Calculated properties

Compound & System & Functional & ¹³C Fermi contact term a [MHz] & Axial component b of the carbon-13 hyperfine tensor (A∥ = a + 2b) [MHz] & Voronoi spin population of the atom [electrons] & Integrated s spin density inside the atomic PAW sphere [electrons] & Atomic p spin population ρp (PAW sphere) [electrons] \\
\hline
4H-SiC & Mg-B pair (Mg_Si–B_C), 4H polytype, charge -2, spin 1/2, on the quasi-cubic site of C and the quasi-cubic site of Si, about C3v symmetry, nucleus: C with 3 Si at 1.81 to 1.82 Å and 1 Mg at 2.07 Å, 3.43 Å from the atom with the most spin, mean of 3 alike & HSE & 11.7 & 2.55 & 0.024 & 0.002 & 0.012 \\
cubic diamond (C) & substitutional Y dopant, charge 0, spin 1/2, about Cs symmetry, nucleus: C with 4 C at 1.50 to 1.59 Å and 1 Y at 2.39 Å, 1.5 Å from the atom with the most spin, mean of 2 alike & HSE & -13.1 & 1.12 & -0.002 & -0.002 & -0.007 \\